crystal  system  theory  remark  formation energy (charge 0) [eV]  formation energy (charge -1) [eV]
amorphous InGaZnO4  Li on Zn's site, mean over sites, Fermi level at the valence band's top, against bcc Li and hcp Zn  DFT-r2SCAN  the same calculation in HSE06 failed its lab check; a learned potential made the glass  0.57  0.77